Computed values

B8 BaO, -3% (11$\bar{2}$0) biaxial strain, out-of-plane dimension fixed by rigid-ion Morse (force field) => lowest optical phonon at the zone centre (negative if imaginary) 94.77 cm⁻¹
Nb4Mo3Ru (Pmmm) by r2SCAN meta-GGA => lowest optical phonon at the zone centre (negative if imaginary) 99.58 cm⁻¹